- vacuum-separated Hf₀.₅Zr₀.₅O₂ (011) slab containing 5 cation layers and constructed from the monoclinic structure (space group P21/c), Hf and Zr in alternate planes, bare: one-shot HSE06 on r²SCAN+rVV10 orbitals and geometries (remark: this method missed its lab check; the k-mesh can miss a band edge) ionization energy (IE) from the bulk VBM to the higher of the two faces' vacuum levels 7.48 eV, ionization energy from the bulk VBM at the surface with the lower vacuum level 7.08 eV
- unsupported (010) nanosheet comprising 6 cationic layers of orthorhombic Pca21-ZrO₂, polar axis c, bare: HSE06 on r²SCAN+rVV10 geometries (remark: not checked against measurements; the k-mesh can miss a band edge) ionisation energy (mean of both faces) 8.10 eV, E_ea averaged over the two sides 2.93 eV, theoretical electronic band gap (counting any surface states) 5.17 eV
- substrate-free HfO₂ film 8 cation layers thick, cut parallel to the (100) plane of the tetragonal P42/nmc crystal, indexed on a 3.6 × 3.6 × 5.2 Å cell, at -1.5% biaxial strain, bare: HSE06 on r²SCAN+rVV10 geometries (remark: not checked against measurements; the film left that phase as it relaxed, and what it became depends on the search; the k-mesh can miss a band edge) ionisation energy (mean of both faces) 6.53 eV, E_ea averaged over the two sides 1.33 eV, theoretical electronic band gap (counting any surface states) 5.20 eV
- a free-standing (110) film of 4 cation layers cut from rutile (P42/mnm) TiO2, 2×1 cell, with 2 HF taken up on each face per 38 Å² cell: r²SCAN+rVV10 (remark: the same calculation in HSE06 missed its lab check; sensitive to the arrangement of H; the k-mesh can miss a band edge) ionization energy from the bulk VBM averaged over both surfaces 7.19 eV
- free-standing wurtzite (P6_3mc) GaN(0001) slab with 3 cation layers, 2×2 cell, with 3 × (F⁻ added on the positive face and H⁺ added on the negative face) per 35 Å² cell: HSE06 on r²SCAN+rVV10 geometries (remark: not checked against measurements; sensitive to the arrangement of H; the k-mesh can miss a band edge) IP of the P+ surface 8.11 eV, ionization potential of the negatively polarized surface 4.90 eV, EA of the positively polarized surface 4.80 eV, electron affinity E_vac − E_C on the side with negative bound polarization charge 1.59 eV, theoretical electronic band gap (counting any surface states) 3.31 eV
- a free-standing (-201) film of 6 cation layers cut from β (C2/m) Ga2O3, indexed on a 12.2 × 3.0 × 5.8 Å cell, 2×1 cell, with 2 NH3 taken up on each face per 45 Å² cell: one-shot HSE06 on r²SCAN+rVV10 orbitals and geometries (remark: not checked against measurements; sensitive to the arrangement of H; the k-mesh can miss a band edge) ionisation energy (mean of both faces) 5.36 eV, E_ea averaged over the two sides 1.15 eV, theoretical electronic band gap (counting any surface states) 4.20 eV